DFT results

r²SCAN+rVV10 gives AlNi2Se4 (R-3m) a D_calc of 5.47 g cm⁻³ and a cohesive energy of 4.04 eV per atom.
a fit to the RPA's screening (on r²SCAN's bands) gives MgZnSi2P4 (I-4) a screening parameter μ of 1.22 Å⁻¹.